{"compound": "In5Zn2Hf4", "space_group": "P2/m", "method": "DFT-r2SCAN", "⟨V_Bader⟩(Hf) [Å³]": 17.4, "⟨V_Bader⟩(Zn) [Å³]": 17.5, "⟨V_Bader⟩(In) [Å³]": 23.9}
{"compound": "SbAs3", "space_group": "R3m", "method": "DFT-HSE06", "theoretical SOC-corrected band gap [eV]": 0.00}